* α-chromium, (111) facet, thickness t = 11.4 Å: GGA-PBEsol density of states within about 0.2 eV of the Fermi energy 1.005 states/eV per atom
* Ge2Hf3 (P4/mbm): rVV10 density of states within about 0.2 eV of the Fermi energy 0.671 states/eV per atom
* niobium diantimonide (C2/m): GGA-PBEsol (remark: doubtful) density of states within about 0.2 eV of the Fermi energy 0.156 states/eV per atom
* PdSe2 (Pa-3), (110) surface, 8.8 Å film: GGA-PBE density of states within about 0.2 eV of the Fermi energy 0.576 states/eV per atom
* orthorhombic platinum monogermanide: r2SCAN+rVV10 density of states within about 0.2 eV of the Fermi energy 0.235 states/eV per atom
* Bi2In2Ni3 (C2/m), (001) facet, thickness t = 15.6 Å: GGA-PBE density of states within about 0.2 eV of the Fermi energy 0.637 states/eV per atom
* AsBCo2W2 (Pmn21), (100) facet, thickness t = 6.8 Å: DFT-LDA density of states within about 0.2 eV of the Fermi energy 0.938 states/eV per atom
* SeTeZr (P3m1), isolated sheet, 2-layer: PBE+D3(BJ) density of states within about 0.2 eV of the Fermi energy 0.244 states/eV per atom
* HfZr4N5 (Immm), (010) surface, 6.8 Å film: GGA-PBEsol (remark: doubtful) density of states within about 0.2 eV of the Fermi energy 0.391 states/eV per atom
* L12 Ni3Fe (Pm-3m): GGA-PBEsol density of states within about 0.2 eV of the Fermi energy 0.749 states/eV per atom, spin polarisation of the electronic states near the Fermi level -59.21 %, highest spin moment of any atom 2.899 Bohr magnetons; vs measured: ordered moment = 2.99 μB (Cu3Au type, for Fe, ordered state)
* Al8Nb3 (C2/m), (110) facet, thickness t = 7.1 Å: GGA-PBE density of states within about 0.2 eV of the Fermi energy 0.584 states/eV per atom
* Nb2C (P-3m1), (11-20) surface, 7.8 Å film: GGA-PBE density of states within about 0.2 eV of the Fermi energy 0.640 states/eV per atom